Li2Y2Ge2Mo9O24 (R3m) / r²SCAN+rVV10 / density 5.56 g cm⁻³ / cohesive energy of the solid 5.98 eV atom⁻¹
niobium(II) oxide (No. 221) / r2SCAN / density 7.23 g cm⁻³ / cohesive energy of the solid 6.85 eV atom⁻¹ / Fermi-level density of states 0.346 per eV per atom; vs measured: density 7.3 g/cm³ (X-ray), cohesive energy 7.3 eV per atom (heat of atomization of crystalline solid)
Co₂GeTe₅ (No. 12) / r²SCAN+rVV10 / volume per atom 24.5 A^3/atom
Mn₃FePd₄ intermetallic (No. 65) / r2SCAN / density 9.23 g cm⁻³ / signed distance to the hull of all other phases (positive above) 60 meV per atom / cohesive energy of the solid 4.24 eV atom⁻¹ / Fermi-level density of states 0.24 per eV per atom
Ti₂ReAl intermetallic (No. 63), double counting: fixed, bands: r2scan, kelvin: 600 / r²SCAN+DMFT at 600 K with a fixed double counting, paramagnetic / calculated paramagnetic-phase band gap from dynamical mean-field theory 0.0 eV / correlation-induced mass enhancement calculated with DMFT 1.11 / Sommerfeld constant per formula unit calculated within DMFT 1.9 mJ/(mol K²) / largest long-time local moment (z component, paramagnetic DMFT) 0.07 μ_B / largest equal-time local moment ⟨m_z²⟩^(1/2) from dynamical mean-field theory (DMFT) 1.58 μ_B
SiSn₂Te₆ (No. 193) / r²SCAN+rVV10 / volume per atom 34.6 A^3/atom
MnBe₃ intermetallic (No. 221) / r2SCAN / formation energy from the elements -0.11 eV atom⁻¹
manganese molybdenum nitride MnMoN (No. 31), (121) surface plane / PBEsol / surface energy σ 2.29 J/m2